Al diffusion along the Σ13 (320)[001] symmetric tilt grain boundary in fcc Cu by r2SCAN (remark: this method missed its lab check) → segregation energy relative to the most stable site in bulk Cu (negative = favourable) -0.20 eV
Mg diffusion along the coincidence interface of Cu(111) with β-Si3N4(0001), matched at 9:1 surface cells, rotated by 0°, Si3N4 strained by -0.3% and -0.3% by RPBE (remark: the same calculation in r2SCAN missed its lab check; an idealized interface; may depend on the cell's width) → segregation energy relative to the most stable site in bulk Cu (negative = favourable) -0.77 eV
lateral Ge diffusion within the coincidence-lattice interface of Cu(111) on N-terminated TiN(111), 4:3 surface unit cells, twist angle 30°, in-plane strain in TiN of -2.4% and -2.4% by PBEsol (remark: the same calculation in r2SCAN missed its lab check; an idealized interface) → segregation energy relative to the most stable site in bulk Cu (negative = favourable) 0.03 eV